First-principles data

Q: What does PBEsol give for niobium substituting for lutetium in M'-type TaLuO4 (1 in 4) (remark: doubtful: it relaxed to a cell whose proportions differ from the given one's by over 8%)?
A: The total spin magnetic moment of the cell is 1.999 Bohr magnetons and the largest local magnetic moment (spin contribution) is 1.213 Bohr magnetons.

Task: estimate the LDA result for fluorine substituting for oxygen (site 15 of 15) in Al10Ge2O19 in Cmc21, no. 36 (1 in 38) (remark: doubtful).
Answer: total spin magnetic moment of the cell 0.001 Bohr magnetons and largest local magnetic moment (spin contribution) 0.000 Bohr magnetons

Task: estimate the PBEsol result for Sb substituting for Si in MgCu2SiS4 in Pmn21 (1 in 4).
Answer: total spin magnetic moment of the cell 0.962 Bohr magnetons and largest local magnetic moment (spin contribution) 0.135 Bohr magnetons

Q: What does SCAN0 give for silicon substituting for arsenic in ordered Ba0.5Ca0.5As in P-6m2, no. 187 (1 in 16)?
A: The total spin magnetic moment of the cell is 1 Bohr magnetons and the largest local magnetic moment (spin contribution) is 0.172 Bohr magnetons.

Q: What does LDA give for manganese substituting for copper in InCuMg2S4 in I-42m, no. 121 (1 in 4) (remark: doubtful: the moment doesn't fit the electron count, so bands are partly filled on this k-mesh)?
A: The total spin magnetic moment of the cell is 4.376 Bohr magnetons and the largest local magnetic moment (spin contribution) is 4.274 Bohr magnetons.

Task: estimate the r2SCAN+rVV10 result for chromium substituting for vanadium in VBaS2O8 in R-3, no. 148 (1 in 4).
Answer: total spin magnetic moment of the cell 13 Bohr magnetons and largest local magnetic moment (spin contribution) 3.390 Bohr magnetons

Q: What does PBEsol give for Hf substituting for In in AgInTe2 in I-42d (1 in 8) (remark: doubtful: the moment doesn't fit the electron count, so bands are partly filled on this k-mesh)?
A: The total spin magnetic moment of the cell is 0.779 Bohr magnetons and the largest local magnetic moment (spin contribution) is 0.267 Bohr magnetons.

Q: What does LDA give for gallium substituting for germanium (site 2 of 2) in ordered GeZr0.5Ti0.5O3 in R3m, no. 160 (1 in 6) (remark: doubtful: the moment doesn't fit the electron count, so bands are partly filled on this k-mesh)?
A: The total spin magnetic moment of the cell is 0.876 Bohr magnetons and the largest local magnetic moment (spin contribution) is 0.338 Bohr magnetons.

Task: estimate the r2SCAN result for lead substituting for ruthenium in Al2Ru in I4/mmm, no. 139 (11.1% Pb).
Answer: total spin magnetic moment of the cell 1.926 Bohr magnetons and largest local magnetic moment (spin contribution) 0.361 Bohr magnetons

Task: estimate the HSE06 result for Si substituting for As in In6N2P3As in Cm (1 in 4) (remark: doubtful).
Answer: total spin magnetic moment of the cell 1 Bohr magnetons

Q: What does rVV10 give for a neutral B vacancy in HgB2C8N8 in P-3m1 (38-atom cell)?
A: The total spin magnetic moment of the cell is 1 Bohr magnetons and the largest local magnetic moment (spin contribution) is 0.509 Bohr magnetons.

Q: What does r2SCAN give for gadolinium substituting for lead (site 1 of 2) in Pb3O4 in Pbam, no. 55 (1 in 12) (remark: doubtful)?
A: The total spin magnetic moment of the cell is 6.345 Bohr magnetons and the largest local magnetic moment (spin contribution) is 6.902 Bohr magnetons.